Compound, Space group, System, Method, Remark, Result
ZnCdGa2O5, R3m, 2 + 2 superlattice, DFT-PBEsol, -, formation enthalpy -1.6 eV per atom
AuFeNiPd3, Pmma, 2/2 superlattice, PET-OMat-S (machine-learned potential), -, formation enthalpy -0.1 eV per atom
Ba2La2Cu2Se3S3, P-1, 2 + 2 superlattice, DFT-HSE06, -, calculated band gap 1.8 eV
MoB, I41/amd, -, DFT-HSE06, -, mean density of states in a window of roughly ±0.4 eV centred on EF 0.279 states/eV per atom
InGaAs2, P3m1, 1 + 1 superlattice, DFT (LDA), -, shear modulus (VRH average) 33.27 GPa; VRH-averaged elastic modulus E 85.51 GPa; Poisson's ratio νH in the Hill approximation 0.285; empirically estimated Vickers hardness 5.024 GPa; longitudinal sound velocity vl (polycrystalline) 4.442 km/s; polycrystalline shear wave velocity 2.436 km/s
LaYMgGa, P4mm, -, WC, -, mean density of states in a window of roughly ±0.4 eV centred on EF 0.849 states/eV per atom
CoFeSi2Y, I-4m2, -, DFT-PBEsol, -, cell volume per atom 14 Å³/atom
AlZr2, Cmcm, -, DFT-r2SCAN, -, cell volume per atom 21 Å³/atom
Ni6MnBi, R-3m, 2 + 2 superlattice, DFT-HSE06, -, calculated band gap 0.0 eV
Mg3ZnSe4, P-43m, -, DFT-r2SCAN, -, optical absorption threshold at 10 per micron 3.814 eV; reflectivity at 589 nm 16.11 %; refractive index at 589 nm 2.341; optical extinction coefficient at a wavelength of 589 nm 0.000; refractive index at 193 nm 2.168; optical extinction coefficient at a wavelength of 193 nm 2.050
CsRbMgCdSb2, Pmm2, 1 + 1 superlattice, PET-OMAD-S (machine-learned potential), -, shear modulus (VRH average) 11.07 GPa; VRH-averaged elastic modulus E 27.72 GPa; ω_max(Γ) of the simulation cell 224.4 cm^-1; Poisson's ratio νH in the Hill approximation 0.252; longitudinal sound velocity vl (polycrystalline) 2.623 km/s; polycrystalline shear wave velocity 1.510 km/s
Cu2MoTaTi2, P2_1/m, 2/2 superlattice, EAM (force field), -, shear modulus (VRH average) 53.41 GPa; VRH-averaged elastic modulus E 140.2 GPa; Poisson's ratio νH in the Hill approximation 0.312; longitudinal sound velocity vl (polycrystalline) 4.703 km/s; polycrystalline shear wave velocity 2.456 km/s; θD from elastic constants 327.3 K
Cd2GeN4Si, P222_1, 2/2 superlattice, TM, doubtful, harmonic average of the effective mass of holes over crystal directions 3.689 m_0
PdPtTe2, P-6m2, 2/2 superlattice, DFT-PBEsol, -, formation enthalpy -0.3 eV per atom
AgCu2NaS6Zr2, Amm2, 1/1 superlattice, DFT-r2SCAN, -, cell volume per atom 19 Å³/atom
AlGe2Ni2Si, P1, -, DFT-PBEsol, -, mean density of states in a window of roughly ±0.4 eV centred on EF 0.249 states/eV per atom
As2Cu2GeSiTe2, R3m, 2/2 superlattice, DFT-r2SCAN, -, ρ 5.483 g/cm³; mean NN distance 2.428 Å; lattice parameter a 4.069 Å; lattice parameter c 80.20 Å; Ge–neighbour distance averaged over the 4 closest atoms 2.563 Å; Si–neighbour distance averaged over the 4 closest atoms 2.517 Å
GaGeSiY, P4/mmm, 2/2 superlattice, DFT (LDA), -, calculated band gap 0.0 eV
MnV2Zr, P4/mmm, -, MACE-MPA-0 (machine-learned potential), -, formation enthalpy 0.0 eV per atom
Ag2AlGaPd4, Pmmm, 2/2 superlattice, SG4, doubtful: it includes the strain energy of another functional's geometry, formation enthalpy -0.5 eV per atom
Mg2Zn4S4TeSe, Cm, -, MACE-MPA-0 (machine-learned potential), -, cell volume per atom 23 Å³/atom
OPb3Sn, Pm-3m, -, DFT-PBEsol, -, bulk modulus B 61 GPa
Zr8NiPtAlGa, P4, 2 + 2 superlattice, DFT-HSE06, -, mean density of states in a window of roughly ±0.4 eV centred on EF 0.933 states/eV per atom
SrCaNb2O6, P4/mmm, 2 + 2 superlattice, DFT-PBEsol, -, mean density of states in a window of roughly ±0.4 eV centred on EF 0.244 states/eV per atom